Calculations on Ag<sub>2</sub>Sb<sub>4</sub>Te<sub>3</sub> (P-3m1, no. 164) with r2SCAN yield a volume per atom of 28 Å^3/atom.

Calculations on NaMgSb (P4/nmm) with HSE06 yield a calculated energy band gap of 1.6 eV.